Simulation summary

[DD-RSH-CAM] ZnInGaO₄ (No. 160), Cd_In (remark: this method missed its lab check): highest stable charge = 1 e, lowest stable charge = -1 e